Computed values

crystal, symmetry, functional, V/N [Å3/atom]
Ti5Ga2C3, R-3m, r2SCAN meta-GGA, 12.9
Y5Mg24, I-43m, r2SCAN meta-GGA, 24.5
Pd2AuGa, P4/mmm, r2SCAN+rVV10, 15.0
calcium gallium molybdenum oxide (Ca7GaMo8O32), P1, r2SCANh, 12.9
calcium bismuth niobium oxide (CaBi2Nb2O9), Cmc21, r2SCAN meta-GGA, 13.4
intermetallic Ni7Cu3, C2/m, r2SCAN meta-GGA, 10.7
palladium sulfide (Pd4S), P-421c, r2SCAN meta-GGA, 14.9
yttrium scandium selenide (YScSe3), Cmcm, r2SCAN meta-GGA, 23.7